Calculated properties

YSiI (P3̄m1, trigonal), wavelength: 633, thickness: 10 by PBE, for the best-conducting or the mean polarisation => first plasmon energy Ep (best-conducting or mean polarisation) 15.22 eV
lutetium scandium tungsten nitride (LuScW₂N₆) (R3, rhombohedral) by DFT-r2SCAN => electronic part of the relative permittivity (εel) 11.19
Rh-Fe-Ga compound Rh₂FeGa (Fm3̄m, cubic), double counting: fixed, kelvin: 600 by PBEsol+DMFT at 600 K with a fixed double counting => magnetic-ion character at the poorer band edge in DMFT, set to 0 if gapless or if a wide band determines the gap 0.0 %
tantalum iron zinc germanide (Ta₂Fe₄ZnGe) (P4/mmm, tetragonal) by r2SCAN+rVV10 => calculated energy band gap 0.00 eV
potassium lithium thorium phosphide (K₂Li₂Th₃P₄) (P3m1, trigonal) by DFT-r2SCAN => min. optical phonon freq. (Γ point) 25 cm^-1, highest Γ-point phonon frequency without LO–TO splitting 439 cm^-1, frequency ω for in-phase motion of potassium and its periodic copies 67 cm^-1
PbBi2Te2 (P-3m1) by r2SCAN+rVV10 => mass density 8.44 g/cm³, formation energy with respect to competing phases 7 meV atom⁻¹, cohesion energy 2.92 eV atom⁻¹, D(EF) 0.03 per eV per atom
sodium bismuth sulfide (NaBiS₂) (C2/c, monoclinic) by DFT-r2SCAN => volume per atom 24.2 Å3/atom
Li-Mg-Hg-In compound LiMg₂HgIn₂ (Pmma, orthorhombic) by DFT-r2SCAN => solar absorptivity of a planar surface 16 %, localised surface plasmon Q factor (−ε1/ε2) for 250 nm light 2.82, reflectance at 250 nm 78 %, light transmittance τv of a layer of thickness 10 nm under daylight illumination 20 %, variation of reflectance R with polarisation at 250 nm 5 points